Simulation summary

a free-standing (011) film of 8 cation layers cut from polar orthorhombic (Pca21) HfO2, polar axis c, with 3 × (O replaced by 2 F) on each face per 37 Å² cell by r²SCAN on r²SCAN+rVV10 geometries (remark: not checked against measurements; includes the effect of the field from its faces' net charge; rough, as the bare film leaves this phase) → substitution energy per O replaced with 2 F, relative to the clean slab, with HF as reactant and H2O as by-product (negative if exothermic) -1.771 eV
a free-standing (001) film of 4 cation layers cut from polar orthorhombic (Pca21) ZrO2, polar axis c, with 1 × (F⁻ added on the positive face and O replaced by F on the negative face) per 27 Å² cell by HSE06 on r²SCAN+rVV10 geometries (remark: not checked against measurements; rough, as the bare film leaves this phase) → energy change relative to the clean slab per surface charge pair added, with HF uptake and H2O release (negative if favourable) -1.292 eV
unsupported 6-cation-layer (001) slab cleaved from ferroelectric o-Hf0.5Zr0.5O2 (Pca21), polar axis c, Hf and Zr in alternate planes, with 2 H2O taken up on each face per 26 Å² cell, faces named by its polarization as cut by r²SCAN+rVV10 (remark: this method missed its lab check; the film left that phase as it relaxed, and what it became depends on the search; rough, as the bare film leaves this phase) → average adsorption energy E_ads per H2O molecule, referenced to the clean slab (negative if favourable) -1.651 eV